Simulation summary

NiCo3Mn4 in I4/mmm, #139 was studied in DFT (r2SCAN), where its volume equals 11.7 Å³/atom.
CCl3F in Pbca, #61 was studied in r2SCAN+rVV10, where its electron density-of-states effective mass equals 5.8 m0, its effective density of states in the conduction band at 300 K equals 3.5e+20 cm^-3, its E_CB2 − E_CB1 equals 0.00 eV, its hole effective mass m_p* equals 4.0 m0, its m*_DOS,h equals 8.8 m0 and its effective density of states in the valence band at 300 K equals 6.6e+20 cm^-3.
Sb-121 Moessbauer spectrometry of FeCrSb4 in P2/m, #10 was studied in DFT (r2SCAN), where its mean isomer shift δ with respect to InSb equals -0.49 mm/s.
Within hybrid DFT (HSE06), Fe2(O2)F5 in Imma is found to have a calculated E_g^dir of 0.85 eV.